Crystal	Case	Theory	Remark	Removal energy at the easiest site found, with any ligands taken from the surface [eV]
RuAl(110) slab, initially bare, with I surface coverage of 4.0 atoms per square nanometre	removal of one surface atom as AlI3(g), 1.00 nm² surface cell	rev-vdW-DF2//r2SCAN+rVV10	not checked against measurements; an upper bound; r2SCAN+rVV10's magnetism here may be an artefact	7.07
AlN(10-10), with one F on each top Al and one H on each top N, after replacing 6.5 N per nm² by 3 F each	removal of one surface atom as AlF3(g), 0.93 nm² surface cell	r2SCAN+rVV10	not checked against measurements; a rebuilt layer, which a real surface needn't reach; an upper bound	3.49
clean (0001) surface of ruthenium	removal of one surface atom as Ru(g), 0.76 nm² surface cell	r2SCAN+rVV10	not checked against measurements; an upper bound	8.33
hydroxylated bixbyite In2O3(111) surface bearing 3.4 bridging OH/nm², after 2.3 OH/nm² were substituted by F	removal of one surface atom as InF3(g), 1.78 nm² surface cell	HSE06//r2SCAN+rVV10	not checked against measurements; an upper bound	7.68
Si(100)-(2×1) with one OH and one H on each dimer, all OH on the same side of the dimer row, after replacing 3.4 OH per nm² by F	removal of one surface atom as SiF(g), 1.18 nm² surface cell	HSE06//r2SCAN+rVV10	not checked against measurements; an upper bound	6.15
rearranged form of amorphous Al2O3 with OH, after adsorbing 3.6 HCl per nm²	removal of one surface atom as AlCl3(g), 1.11 nm² cell	rev-vdW-DF2//r2SCAN+rVV10	not checked against measurements; a rebuilt layer, which a real surface needn't reach; an upper bound; one patch of a glass that a learned potential made	3.05
Si0.5Ge0.5(100), with OH on each dimer's Si and H on its Ge, on alternate sides of the row, after replacing 0.8 OH per nm² by F	removal of one surface atom as SiF(g), 1.23 nm² cell	r2SCAN+rVV10	not checked against measurements; an upper bound; one random arrangement of the alloy	6.05
(-111) surface of monoclinic HfO2, bare at first, after ligand exchange of 1.5 O per nm² at a ratio of 2 Cl per O	removal of one surface atom as HfCl4(g), 1.31 nm² surface cell	RPBE//r2SCAN+rVV10	not checked against measurements; an upper bound	4.10
O-decorated MoS2 single layer, 8.6 O adatoms per nm²	removal of one surface atom as SO2(g), 1.40 nm² surface cell	rev-vdW-DF2//r2SCAN+rVV10	not checked against measurements; a rebuilt layer, which a real surface needn't reach; an upper bound; its electronic state is in doubt	0.15
Pt(111) slab, initially bare, with H surface coverage of 11.2 atoms per square nanometre	removal of one surface atom as PtH(g), 0.80 nm² surface cell	RPBE//r2SCAN+rVV10	not checked against measurements; an upper bound	4.03
initially bare amorphous InGaZnO4 surface at an adsorbed HF coverage of 1.7 nm⁻²	removal of one surface atom as ZnF2(g), 1.16 nm² surface cell	RPBE//r2SCAN+rVV10	not checked against measurements; a rebuilt layer, which a real surface needn't reach; an upper bound; one patch of a glass that a learned potential made	3.08
Al(111) slab, initially bare, with Cl surface coverage of 10.9 atoms per square nanometre	removal of one surface atom as AlCl(g), 0.83 nm² surface cell	rev-vdW-DF2//r2SCAN+rVV10	not checked against measurements; a rebuilt layer, which a real surface needn't reach; an upper bound	2.00
α-quartz SiO2(0001) with 9.7 geminal silanols per nm², after adsorbing 5.6 HF per nm²	removal of one surface atom as SiF4(g), 1.44 nm² cell	rev-vdW-DF2//r2SCAN+rVV10	not checked against measurements; an upper bound	3.05
Mo(100) slab, initially bare, with N surface coverage of 2.5 atoms per square nanometre	removal of one surface atom as Mo(g), 0.79 nm² surface cell	rev-vdW-DF2//r2SCAN+rVV10	not checked against measurements; an upper bound; r2SCAN+rVV10's magnetism here may be an artefact	7.34
Ni(111) slab, initially bare, with Cl surface coverage of 14.4 atoms per square nanometre	removal of one surface atom as NiCl2(g), 0.62 nm² surface cell	r2SCAN+rVV10	not checked against measurements; a rebuilt layer, which a real surface needn't reach; an upper bound; its electronic state is in doubt	2.12
Cu(110) slab, initially bare, with Cl surface coverage of 5.6 atoms per square nanometre	removal of one surface atom as CuCl2(g), 0.72 nm² surface cell	rev-vdW-DF2//r2SCAN+rVV10	not checked against measurements; an upper bound	4.42
F/diamond(100), coverage 23.7 F nm⁻², adsorbed on the clean 2×1 reconstruction with symmetric dimers	removal of one surface atom as CF3(g), 1.01 nm² surface cell	RPBE//r2SCAN+rVV10	not checked against measurements; a rebuilt layer, which a real surface needn't reach; an upper bound; r2SCAN+rVV10's magnetism here may be an artefact	2.76
InP(110) slab, initially bare, with H surface coverage of 5.4 atoms per square nanometre	removal of one surface atom as InH3(g), 1.47 nm² surface cell	HSE06//r2SCAN+rVV10	not checked against measurements; an upper bound	3.89
reconstructed fluorinated monoclinic ZrO2(-111) surface bearing F, after adsorption of 6.0 HF/nm²	removal of one surface atom as H2O(g), 1.33 nm² surface cell	HSE06//r2SCAN+rVV10	not checked against measurements; a rebuilt layer, which a real surface needn't reach; an upper bound	1.35
NiAl(110) slab, initially bare, with O surface coverage of 4.3 atoms per square nanometre	removal of one surface atom as AlO(g), 0.92 nm² surface cell	RPBE//r2SCAN+rVV10	not checked against measurements; an upper bound	5.97
TiN(100) slab, initially bare, with Br surface coverage of 5.6 atoms per square nanometre	removal of one surface atom as TiBr(g), 0.71 nm² surface cell	r2SCAN+rVV10	not checked against measurements; an upper bound	7.68
initially bare MgO(100), after replacing 8.5 O per nm² by 2 F each	removal of one surface atom as MgF2(g), 1.41 nm² cell	RPBE//r2SCAN+rVV10	not checked against measurements; a rebuilt layer, which a real surface needn't reach; an upper bound	3.60
initially clean Ge(100)-p(2×2) with buckled dimers after adsorption of 6.3 Cl atoms per nm²	removal of one surface atom as GeCl2(g), 1.28 nm² surface cell	RPBE//r2SCAN+rVV10	not checked against measurements; an upper bound	1.76
initially bare (10-10) surface of GaN after replacing 4.1 N per nm² with 3 Cl each	removal of one surface atom as GaCl3(g), 0.99 nm² surface cell	RPBE//r2SCAN+rVV10	not checked against measurements; a rebuilt layer, which a real surface needn't reach; an upper bound	-0.07
Ir(111) slab, initially bare, with Cl surface coverage of 3.9 atoms per square nanometre	removal of one surface atom as Ir(g), 0.76 nm² surface cell	rev-vdW-DF2//r2SCAN+rVV10	not checked against measurements; an upper bound	8.29
reconstructed clean β-Ga2O3(010) surface after replacement of 5.1 O atoms per nm² with 2 Cl each	removal of one surface atom as GaCl3(g), 1.37 nm² surface cell	r2SCAN+rVV10	not checked against measurements; a rebuilt layer, which a real surface needn't reach; an upper bound	2.29